First-principles data

According to r²SCAN+rVV10, Be1 C1 N2 (space group P1) has a D_calc of 2.30 g/cm3, a ΔE vs. competing phases of -85 meV atom⁻¹ and an energy of cohesion of 5.92 eV atom⁻¹.